| compound | space group | case | theory | remark | result |
|---|---|---|---|---|---|
| reaction Ni(Me-amd)* → Ni* + Me-amd* on Si-terminated NiSi2(111) precovered with 5.2 CH3 per nm² | - | 1.15 nm² cell, Me-amd: N,N'-dimethylacetamidinate | harmonic transition-state theory on RPBE//rev-vdW-DF2 | the barrier may be too high, as the path starts above the reactants' lowest state; the saddle has no imaginary mode on a rigid slab | decadic logarithm of the forward rate coefficient in s⁻¹ at 200 °C -3.4; decadic logarithm of the forward rate coefficient in s⁻¹ at 300 °C -0.6; decadic logarithm of the forward rate coefficient in s⁻¹ at 400 °C 1.4; log10 of the reverse rate coefficient in s⁻¹ per surface site at 300 °C, for unit coverages of the reacting species 3.6 |
| amorphous 3:2:1 indium-gallium-zinc oxide | - | O atom (bonded to 3 In and 1 Ga; 3.97 Å from the defect) at an O vacancy (charge 0; the missing O was bonded to 1 In and 2 Ga; nearest metals In at 1.7 Å, Ga at 1.8 Å, Ga at 2.6 Å, Ga at 3.1 Å and In at 3.8 Å) | r²SCAN | such values missed their lab check; a learned potential made the glass | ¹⁷O NMR quadrupolar coupling parameter C_Q -2.01 MHz; electric-field-gradient (EFG) asymmetry η 0.40 |
| C | Fd-3m | N–vacancy complex (N(C)–Va(C)), charge 0, spin 1/2, about Cs symmetry, nucleus: C with 4 C at 1.53 to 1.55 Å, 2.42 Å from the atom with the most spin, mean of 2 alike, the lower in isotropic coupling's size of 2 such | r²SCAN on HSE06 geometries | may be spin-contaminated; in a test radical the isotropic part was over 25% off the all-electron value | carbon-13 contact hyperfine coupling 36.6 MHz; axial component b of the carbon-13 hyperfine tensor (A∥ = a + 2b) 5.13 MHz |
| NH3(ads) → NH2(ads) + H(ads) on Mo(321) at a (CH3)3CN precoverage of 3.0 nm⁻² | - | 1.67 nm² cell | harmonic transition-state theory on optB88-vdW//rev-vdW-DF2 | the same calculation in rev-vdW-DF2 missed its lab check on clean surfaces' barriers; the layer has a lower arrangement that the search missed; counts from the reactant's rearranged layer; the top may be too high, as its layer is in a higher form than the reactant's; the search may have missed a lower arrangement of the layer | log10 of the reverse rate coefficient in s⁻¹ per surface site at 300 °C, for unit coverages of the reacting species -5.4 |
| Ge on S's site in free-standing monolayer 1T-HfS2 | - | - | r²SCAN+rVV10 | such values missed their lab check | (2+/0) thermodynamic transition level above the valence band edge 1.11 eV; (2+/0) thermodynamic transition level below the conduction band edge 0.51 eV; absolute (+2/0) transition level (vacuum level = 0) -5.60 eV |
| Ge substituting for Hf near the a-HfO2/a-InGaZn4O7 interface | - | 1.1 Å into the amorphous HfO2 from interface 1, at a site bonded to 5 O, Fermi level at the VBM of amorphous InGaZn4O7, against Ge and hcp Hf | HISS | one site in one model; includes a wider rearrangement of the stack; a hybrid's energy for a metal is a doubtful reference; not checked against measurements | defect formation energy E_f for q = +2 2.01 eV; defect formation energy E_f for q = 0 5.36 eV |
| atomic N on Al–Co-terminated CoAl(110) in the presence of 6.6 adsorbed Al(CH3) per nm² | - | 0.91 nm² cell | rev-vdW-DF2 | this method missed its lab check on clean surfaces | formation energy relative to NH3(g) and H2(g) 0.93 eV; coverage-induced change in adsorption energy from the clean surface (positive if weaker) 0.89 eV |
| Ga2O3 | R-3c | corundum-type structure, in shear on (0001) along [2-1-10], other stresses relaxed | r²SCAN | - | effective elastic constant of the slowest sound wave at shear strain γ = 14% 27.2 GPa |